We ran B3LYP-D4/C-PCM with 12 explicit outer waters on aqueous [Ba(C2H4NO2)(H2O)8]⁺ (capped square antiprismatic, singlet, ligand bound by 1 carboxyl O; ligand, in any protonation state: glycinate) and found that its mean bond length from Ba to the ligand's carboxyl O is 2.790 Å, its mean bond length from Ba to water is 2.917 Å, its number of hydrogen bonds donated to the outer waters is 13 and its number of hydrogen bonds accepted from the outer waters is 8.